Simulation summary

- Cd3 Mg1 O8 Sn2 in Pm: WC electron effective mass 0.17 m₀
- Ge1 La6 Se5(0 1 0) in C2/m, 6.4 Å film: HISS density of states within about 0.2 eV of the Fermi energy 0.310 states/eV per atom